rev-vdW-DF2//r²SCAN+rVV10 predicts that the reaction O-InMe2* + H2O2 → O-InMe(OMe)* + H2O (oxidant's insertion; following O-H* + InMe3 → O-InMe2* + CH4; the grafted In is bonded to one O and one OH of the surface) on α-cristobalite SiO₂(101) surface with 4.9 single silanol groups/nm² (simulation box cross-sectional area: 1.63 nm2) (remark: not checked against measurements) has a pre-reaction adsorption energy (negative = energetically favorable) of -0.80 eV and a reaction energy from separated reactants to separated products at the most favorable site found of -3.19 eV.

HSE06-D3(BJ)//r²SCAN+rVV10 gives the reaction GeH3Cl(g) → GeH3* + Cl* (dissociative adsorption) at two neighbouring rebonded atoms at a step's foot (bare Si and bare Si) on stepped Si(001)-(2×1) with rebonded SB steps, H-terminated except at the reaction site (slab model with a 4.73 nm² lateral cell) (remark: not checked against measurements) a ΔE_ads before reaction (negative if bound) of -0.60 eV and a reaction energy with the separated reactants as the zero of energy, to the product of -3.09 eV.